Calculated properties

GaAl2N2As (P3m1); DFT-PBEsol; average DOS within approximately ±0.2 eV of the Fermi level 0.191 states/eV per atom
Co2ZrP2 (I4/mmm); DFT-PBEsol; average DOS within approximately ±0.2 eV of the Fermi level 0.481 states/eV per atom; spin polarization P close to the Fermi level 2.85 %; Hill-averaged shear modulus G_H 111.8 GPa; VRH-averaged elastic modulus E 285.9 GPa; single-crystal elastic constant C11 372.3 GPa; single-crystal elastic constant C12 105.2 GPa
Ga5IrLa (P4/mmm), on the lattice of LaCoGa5; WC; average DOS within approximately ±0.2 eV of the Fermi level 0.302 states/eV per atom
VCa2O4 (I4/mmm), on the lattice of Sr2VO4; TPSS; average DOS within approximately ±0.2 eV of the Fermi level 0.306 states/eV per atom; spin polarization P close to the Fermi level 88.68 %; largest local magnetic moment (spin contribution) 0.908 μB
ZnPdYLa (F-43m); SOGGA; average DOS within approximately ±0.2 eV of the Fermi level 0.715 states/eV per atom; mean Fermi velocity ⟨v_F⟩ 3.854 10⁵ m/s; Hill-averaged shear modulus G_H 21.37 GPa; VRH-averaged elastic modulus E 58.47 GPa; single-crystal elastic constant C11 98.90 GPa; single-crystal elastic constant C12 61.41 GPa
molybdenum diarsenide (MoAs2) (C2/m), +4.5% uniaxial strain along [001]; hybrid DFT (HSE06); average DOS within approximately ±0.2 eV of the Fermi level 0.102 states/eV per atom; strain-induced change in total energy 25.82 meV atom⁻¹; applied uniaxial stress (σ > 0 for tension) 11.33 GPa
Au2Nb (I4/mmm); WC; average DOS within approximately ±0.2 eV of the Fermi level 0.623 states/eV per atom; mean Fermi velocity ⟨v_F⟩ 6.830 10⁵ m/s; Hill-averaged shear modulus G_H 60.10 GPa; VRH-averaged elastic modulus E 163.6 GPa; single-crystal elastic constant C11 252.1 GPa; single-crystal elastic constant C12 156.6 GPa
CuPdMgSi (F-43m); SCAN; average DOS within approximately ±0.2 eV of the Fermi level 0.247 states/eV per atom; mean Fermi velocity ⟨v_F⟩ 10.22 10⁵ m/s
AuMgAs (P63mc); DFT (r2SCAN); average DOS within approximately ±0.2 eV of the Fermi level 0.128 states/eV per atom
silicon monotelluride (SiTe) (P63/mmc); r²SCAN-L; average DOS within approximately ±0.2 eV of the Fermi level 0.322 states/eV per atom; mean Fermi velocity ⟨v_F⟩ 6.769 10⁵ m/s
ordered FeSi0.5Ge0.5 (P4/mmm); hybrid DFT (HSE06); average DOS within approximately ±0.2 eV of the Fermi level 0.087 states/eV per atom; Hill-averaged shear modulus G_H 71.95 GPa; VRH-averaged elastic modulus E 197.5 GPa; single-crystal elastic constant C11 352.6 GPa; single-crystal elastic constant C12 279.4 GPa; single-crystal elastic constant C13 139.7 GPa
ZrSnS3Se (Cm); rVV10; average DOS within approximately ±0.2 eV of the Fermi level 0.164 states/eV per atom; Hill-averaged shear modulus G_H 17.39 GPa; VRH-averaged elastic modulus E 44.63 GPa; Voigt-Reuss-Hill Poisson ratio ν_VRH 0.283
ZrCoNiZn (F-43m); DFT (r2SCAN); average DOS within approximately ±0.2 eV of the Fermi level 0.814 states/eV per atom; mean Fermi velocity ⟨v_F⟩ 3.129 10⁵ m/s
ordered InP0.5Sb0.5 (R3m); r²SCAN+SOC; average DOS within approximately ±0.2 eV of the Fermi level 0.024 states/eV per atom
L12 TiAl3 (Pm-3m), +1.5% shear strain between [110] and [001]; TM; average DOS within approximately ±0.2 eV of the Fermi level 0.579 states/eV per atom; mean Fermi velocity ⟨v_F⟩ 5.203 10⁵ m/s; strain-induced change in total energy 1.059 meV atom⁻¹; shear component of the stress tensor 1.456 GPa
NiAgHf2 (Amm2); MS0; average DOS within approximately ±0.2 eV of the Fermi level 1.000 states/eV per atom; mean Fermi velocity ⟨v_F⟩ 2.449 10⁵ m/s
Ru3Zn (P-6m2); DFT-PBEsol; average DOS within approximately ±0.2 eV of the Fermi level 0.576 states/eV per atom; mean Fermi velocity ⟨v_F⟩ 5.052 10⁵ m/s; Hill-averaged shear modulus G_H 146.5 GPa; VRH-averaged elastic modulus E 370.5 GPa; single-crystal elastic constant C11 514.0 GPa; single-crystal elastic constant C12 157.4 GPa
SnZnPdSc (F-43m); optB86b-vdW; average DOS within approximately ±0.2 eV of the Fermi level 0.452 states/eV per atom; mean Fermi velocity ⟨v_F⟩ 6.272 10⁵ m/s
V4CN (C2/m); DFT-PBEsol; average DOS within approximately ±0.2 eV of the Fermi level 0.543 states/eV per atom; Hill-averaged shear modulus G_H 139.5 GPa; VRH-averaged elastic modulus E 351.7 GPa; isotropically averaged Drude plasma energy 4.026 eV; product of resistivity and electron mean free path, averaged over directions 11.39 10⁻¹⁶ Ω m²; Voigt-Reuss-Hill Poisson ratio ν_VRH 0.261
Mo4ZnAlC2 (P-6m2); hybrid DFT (HSE06); average DOS within approximately ±0.2 eV of the Fermi level 0.337 states/eV per atom
Hf6N2O (P-31m), at 2.5 GPa; TM; average DOS within approximately ±0.2 eV of the Fermi level 0.665 states/eV per atom
ordered Si0.5Ge0.25Sn0.25 (Pmm2); DFT-PBEsol; average DOS within approximately ±0.2 eV of the Fermi level 0.121 states/eV per atom
Al7Lu2Mg (P-4m2); hybrid DFT (HSE06) (remark: doubtful); average DOS within approximately ±0.2 eV of the Fermi level 0.308 states/eV per atom
ZnCuZr2 (P4/mmm); hybrid DFT (HSE06); average DOS within approximately ±0.2 eV of the Fermi level 0.855 states/eV per atom; mean Fermi velocity ⟨v_F⟩ 2.912 10⁵ m/s